Ag2PbSiO4 (space group I-4), at 12 GPa / GLLB-SC / theoretical smallest direct gap 3.096 eV
Na2PtS2 (space group Immm) / HSE06 / theoretical smallest direct gap 2.693 eV / hole mass (harmonic mean over directions) 1.042 m_e
Rb3TeO3F3 (space group R3), at the lattice parameters of Cs3TeO3F3 / HSE06 / theoretical smallest direct gap 4.241 eV
Bi2TeO6 (space group Aea2), (001) in-plane biaxial strain of +1.5% / LDA / theoretical smallest direct gap 1.160 eV
C9H3Cl2NO2S (space group C2/c), at 1.5 GPa / DD-r²SCANH / theoretical smallest direct gap 4.926 eV
common salt, (110) in-plane biaxial strain of +0.75% / HSE06@PBE / theoretical smallest direct gap 6.393 eV; vs observed: unstrained NaCl (Fm-3m): band gap = 8.97 eV
Cs2Rb2NiPdSe4 (space group Pmm2) / HSE06 / theoretical smallest direct gap 2.407 eV / hole mass (harmonic mean over directions) 1.014 m_e
LiTlTiF6 (space group P312), -1.5% biaxial strain in the (0001) plane / HSE06 / theoretical smallest direct gap 5.227 eV / energy relative to the unstrained cell 1.967 meV/atom / mean in-plane stress, positive in tension -0.842 GPa